r²SCAN+U gives Fe<sub>3</sub>Mn<sub>5</sub>Ca<sub>2</sub>Sr<sub>6</sub>O<sub>24</sub> (P2) a mean Bader charge (Sr) of 1.62 e, a mean Bader charge (Ca) of 1.64 e, a mean Bader charge (Mn) of 2.01 e, a mean Bader charge (Fe) of 1.97 e and a mean Bader charge (O) of -1.21 e.